Simulation summary

* missing O atom near the interface of amorphous HfO2 with amorphous InGaZnO4, z = 0.7 Å into a-HfO2 (z = 0 at interface 2), bonding neighbors: 2 Hf, 1 Zn: HSE06 hybrid DFT (remark: one site in one model; shallow levels aren't counted; a lower structure may be missing) stable charge across the gap of amorphous InGaZnO4 2 e
* Al_Ga near the a-SiO2/a-InGaZnO4 interface (model 2), depth in a-InGaZnO4 = 6.4 Å, relative to interface 1: HSE06 hybrid DFT (remark: one site in one model; shallow levels aren't counted) stable charge across the gap of amorphous InGaZnO4 0.00 e
* O-deficient site (V_O) with 2 F added, close to the a-Al2O3/a-InGaZnO4 interface, depth in a-Al2O3 = 1.4 Å, relative to interface 2: HSE06 hybrid DFT (remark: one site in one model; shallow levels aren't counted) stable charge across the gap of amorphous InGaZnO4 0.00 e